DFT results

Crystal  Symmetry  System  Theory  Calculated band gap [eV]
ScPt2Zn  P4/mmm, #123  (110) slab, 7.0 Å slab  PBEsol  0.00